First-principles data

r2SCAN run on InGaZnO4 (amorphous), O atom (neighbours Ga at 1.89 Å (which has 4 O), Zn at 1.98 Å (4 O), Zn at 2.07 Å (4 O), In at 2.24 Å (5 O); 3.23 Å from the defect) at an O vacancy (charge +2; the missing O was bonded to 1 In, 1 Ga and 1 Zn; nearest metals Zn at 2.0 Å, Ga at 2.3 Å, In at 2.5 Å, Ga at 3.1 Å and Ga at 3.3 Å) (remark: not checked against measurements; a learned potential made the glass; without the cell's charged background, about 0.2 eV higher per unit of positive charge; with the core hole its sign may differ) finished: initial-state O 1s core-level binding energy shift relative to the O average in the defect-free film = 0.94 eV, O 1s BE shift (initial state only, same atom, defective minus pristine) = 0.93 eV